* HfV₂O₆ (Pbcn), bands: r2scan, kelvin: 600: r2SCAN+DMFT on the frontier bands at 600 K, paramagnetic frontier-band DMFT gap in the paramagnetic phase 1.54 eV, long-lived local moment from DMFT on the frontier bands 1 μB
* pyrochlore Lu₂V₂O₇: r2SCAN+DMFT on the frontier bands at 600 K, paramagnetic frontier-band DMFT gap in the paramagnetic phase 1.96 eV, long-lived local moment from DMFT on the frontier bands 1 μB
* Ge₂VO₆ (C2/c): r2SCAN+DMFT on the frontier bands at 600 K, paramagnetic frontier-band DMFT gap in the paramagnetic phase 2.83 eV, long-lived local moment from DMFT on the frontier bands 1 μB
* Al₂VO₅ (Cmcm): r2SCAN+DMFT on the frontier bands at 600 K, paramagnetic frontier-band DMFT gap in the paramagnetic phase 2.98 eV, long-lived local moment from DMFT on the frontier bands 1 μB
* MgVO3 (Cmcm): r2SCAN+DMFT on the frontier bands at 600 K, paramagnetic frontier-band DMFT gap in the paramagnetic phase 3.97 eV, long-lived local moment from DMFT on the frontier bands 1 μB